{"formula": "an intermediate of the gas-phase ligand exchange IrF6 + Al(CH3)3 → Ir(CH3)F5 + Al(CH3)2F", "case": "quartet, whose only reacting bonds are the old Ir-F and the new Al-F", "xc": "PW6B95-D3(BJ)//ωB97X-D3(BJ)", "remark": "not checked against measurements; strong spin-orbit coupling is left out", "H − H(separated reactants) at 298 K [kJ/mol]": -235.0}